| Compound | Symmetry | Method | DOS within ~0.4 eV of E_F [states/eV per atom] |
|---|---|---|---|
| AuSnSb | Pbca | r²SCAN | 0.279 |